orthorhombic BiSc6Se4 (No. 63) by r²SCAN → lowest energy change on exchanging the positions of two dissimilar atoms 3.27 eV
orthorhombic YCu2 (No. 74) by r²SCAN (remark: another defect is cheaper) → lowest energy change on exchanging the positions of two dissimilar atoms 2.86 eV
orthorhombic Fe2Pt3Al (No. 65) by r²SCAN → lowest energy change on exchanging the positions of two dissimilar atoms -0.45 eV
triclinic In5SnSb3Te (No. 1) by r2SCAN+rVV10 → lowest energy change on exchanging the positions of two dissimilar atoms 0.07 eV
monoclinic Co2Ni5 (No. 15) by r²SCAN → lowest energy change on exchanging the positions of two dissimilar atoms -0.02 eV
orthorhombic CuHgInTe3 (No. 20), elements: metals by r2SCAN+rVV10 → lowest energy change on exchanging the positions of two dissimilar atoms 0.11 eV
tetragonal Th2Al (No. 140) by r²SCAN → lowest energy change on exchanging the positions of two dissimilar atoms 1.83 eV
CuMgInTe3 (Cm) by r²SCAN → lowest energy change on exchanging the positions of two dissimilar atoms 0.11 eV
rhombohedral Mn3WO6 (No. 148), elements: metals by r2SCANh → lowest energy change on exchanging the positions of two dissimilar atoms 1.80 eV
tetragonal KBaAg2Po4 (No. 107) by r²SCAN → lowest energy change on exchanging the positions of two dissimilar atoms -0.08 eV
tetragonal CePdCuSi2 (No. 119) by r²SCAN → lowest energy change on exchanging the positions of two dissimilar atoms -0.06 eV
tetragonal AgAl3As2Te2 (No. 115) by HSE06 → lowest energy change on exchanging the positions of two dissimilar atoms 1.00 eV
trigonal Mn2Pd7Sn3 (No. 164), elements: metals by r²SCAN → lowest energy change on exchanging the positions of two dissimilar atoms 0.00 eV
SnGe (F-43m) by r²SCAN → lowest energy change on exchanging the positions of two dissimilar atoms 0.16 eV
rhombohedral Pr2Mn4Co13 (No. 160) by r²SCAN → lowest energy change on exchanging the positions of two dissimilar atoms -0.38 eV
monoclinic V9Fe3Ga4 (No. 6) by r²SCAN → lowest energy change on exchanging the positions of two dissimilar atoms -0.23 eV